The C vacancy in 4H-carborundum (on the quasi-cubic site of C, net spin 1 μB at charge +1 and 0 μB at charge 0, in a metastable form at charge 0) was studied in HSE06 (remark: such barriers missed their lab check, and real ones can be far lower), where its Marcus electron-capture barrier, q = +1 equals 0.18 eV, its classical barrier for hole capture at charge state 0 (configuration-coordinate diagram) equals 0.51 eV and its Marcus barrier for hole capture in charge state 0 equals 0.42 eV.

Within HSE06, Ta replacing Ga in hexagonal gallium mononitride (net spin 0 μB at charge +2 and 1 μB at charge +1) (remark: from an extrapolated curve; such barriers missed their lab check, and real ones can be far lower) is found to have a Marcus electron-capture barrier, q = +2 of 0.06 eV and a Marcus barrier for hole capture in charge state +1 of 2.06 eV.

Within HISS, a pair made of Mg replacing Si and Sn replacing Si in quartz (silicon(IV) oxide) (P3221) (net spin 1 μB at charge -1 and 0 μB at charge -2, in a metastable form at charge -2) (remark: such barriers missed their lab check, and real ones can be far lower) is found to have a Marcus electron-capture barrier, q = -1 of 1.76 eV and a Marcus barrier for hole capture in charge state -2 of 0.92 eV.

Within r2SCAN, a pair made of substitutional Ge and a lattice vacancy in diamond cubic elemental silicon (net spin 1 μB at charge +1 and 0 μB at charge 0) (remark: the spin is unsure; a lower electronic state was found; other motions may carry the capture; from an extrapolated curve; such barriers missed their lab check, and real ones can be far lower) is found to have a Marcus electron-capture barrier, q = +1 of 0.19 eV.